[optB88-vdW] Ag3AuSe2 (R32): near-Fermi-level density of states (DOS, window half-width ≈ 0.4 eV) = 0.102 states/eV per atom